Computed values

Q: What does rev-vdW-DF2 give for adsorbed F atom on Rh(211)?
A: The ZPE change on adsorption is 0.04 eV, the net Bader charge of the adsorbate is -0.60 e, the ΔΦ_ads at an area of 1.07 nm² per adsorbate is 0.34 eV and the top harmonic vibrational frequency of the adsorbed species is 379 1/cm.

Task: estimate the ωB97M(2)//PBE0-D3(BJ) result for the gas-phase reaction Al(C2H5)2Cl → Al(C2H5)Cl + C2H5 (remark: not checked against measurements).
Answer: heat of reaction, ΔH, at 298 K 326.6 kJ mol⁻¹

Q: What does HSE06 give for a Si dangling bond (backed by three Si, a centre of the Pb family) near the interface of Si(110) with a nitrided SiO2 layer (at a depth of 0.8 Å in the Si from interface 1) (remark: one site in one model; this method failed its lab check)?
A: The +1/0 trap level above the silicon valence band edge is 0.10 eV, the trap level depth Ec − Et for the +1/0 transition, relative to Ec of silicon is 1.03 eV, the defect level (+1/0) above EV of a-SiO2 is 3.58 eV, the CTL (+1/0) depth below the a-SiO2 CBM is 3.89 eV, the 0/-1 trap level above the silicon valence band edge is 0.96 eV and the trap level depth Ec − Et for the 0/-1 transition, relative to Ec of silicon is 0.16 eV.

Q: What does r2SCAN give for wurtzite GaN co-doped with Zn (8.33% of cation sites) and Nb (4.17% of cation sites) (0 GPa, Ga42Zn4Nb2N48 quasirandom supercell, single configuration, one polar domain) (remark: the same calculation in r2SCAN+rVV10 missed its lab check)?
A: The piezoelectric coefficient d33 is 3.0 pm/V, the piezoelectric coefficient d31 is -1.5 pm/V, the piezoelectric coefficient d15 is -2.9 pm/V and the effective piezoelectric coefficient d33,f of a clamped film along c is 2.19 pm/V.